Simulation summary

Crystal & Space group & Case & Theory & Remark & Result \\
\hline
HZO & Pc, #7 & O-site N adjacent to Hf-site Sr (N_O–Sr_Hf), polar orthorhombic phase, Hf and Zr in alternate (001) planes, charge -1, at a 4-fold site of O, C1 symmetry & RPBE at r2SCAN's lattice & - & N–O bond length at the defect 1.531 angstrom \\
gaseous Mo(CO)5(NMe3)⁺ & - & cation of: pentacarbonyl(trimethylamine)molybdenum & ωB97M-V//ωB97X-D3(BJ) & - & 2S+1 (ground state) 2 \\
pseudomorphic Si0.5Ge0.5 on Si(001) & - & Si atom (bonded to 2 Si at 2.36 Å and 1 Ge at 2.48 Å; 2.1 Å from the defect's centre; 6.0 Å into the Si0.5Ge0.5 from the interface) at a Ge vacancy (charge -2; 4.9 Å into the Si0.5Ge0.5 from the interface) in a stack & r2SCAN ΔSCF on HSE06 geometries & atoms' shifts narrowly missed their lab check; one small model of the interface; the frozen core made Si's shifts 12% too large in test molecules & Si 2p core-level shift relative to the mean binding energy inside defect-free Si₀.₅Ge₀.₅ -0.79 eV \\
Y-doped InP (F-43m, 6.1×10²⁰ cm⁻³, 3.12% of In sites substituted) & - & periodic array of neutral dopants, at the undoped r2SCAN+rVV10 lattice, no spin-orbit coupling & TASK on r2SCAN geometries & not checked against measurements & number of free carriers per dopant atom in the host bands 0.00 \\
one F atom on defective freestanding ML 1H-WS₂ (single S vacancy in the top plane) & - & - & transition-state theory on HSE06-D3(BJ) on r2SCAN+rVV10 geometries & not checked against measurements; bonds of the sheet break open; the atom probably desorbs more easily than it passes; rough, by a factor of ten or more; no tunnelling & log10 of the barrier-crossing rate through the sheet in s⁻¹, guest landed from above, 25 °C -95.9; log10 of the barrier-crossing rate through the sheet in s⁻¹, guest landed from above, 400 °C -35.4 \\
the aqueous cleavage of the Si-N bond of Si(CH3)(OH)2-NHSiH3 (a cluster model of SiCN) by water (helped by NH3) & - & 3 further explicit waters, etchant at 1 mol/L, associative path & ωB97M-V/C-PCM//B3LYP-D4 & this method missed its lab check & Gibbs free energy of association of the separated reactants into the reactant complex at 25 °C 37.7 kJ mol⁻¹; ΔG‡(TS1) vs. separated reactants (Si–O formation + H transfer, 25 °C) 73.4 kJ mol⁻¹; free-energy difference at 25 °C (first intermediate, an adduct, minus separated reactants) 68.3 kJ mol⁻¹; G(TS2) − G(separated reactants) for H transfer at 25 °C 85.2 kJ mol⁻¹; G_rel of intermediate 2 (adduct, 25 °C, reference: reactants at infinite separation) 47.6 kJ mol⁻¹; Gibbs free energy of the product complex relative to the separated reactants at 25 °C -13.8 kJ mol⁻¹ \\
C_3≡C• dangling bond near the interface of SiO₂ on diamond(111) & - & 0.9 Å into the diamond from interface 1 & HSE06 & one site in one model; this method failed its lab check on Si and SiC & effective correlation energy U_eff at charge state 0 3.24 eV \\
Ga dangling bond (backed by three N) with added SH near the interface of HfO2 on GaN(0001) & - & 0.7 Å into the GaN from interface 1, the Ga face, (0001), of GaN against HfO2 & HISS & one site in one model; a metastable level in HSE06; a lower structure may be missing; the passivant also bonds to other atoms; its depth differs with its charge; the same calculation in HSE06 missed its lab check & thermodynamic charge-state transition energy (+2/+1) from the valence band top of GaN 2.06 eV; thermodynamic charge-state transition energy (+1/0) from the valence band top of GaN 0.62 eV \\